DFT results

HISS gives W3Hg [Pm-3n] a mean density of states in a window of roughly ±0.2 eV centred on EF of 0.184 states/eV per atom.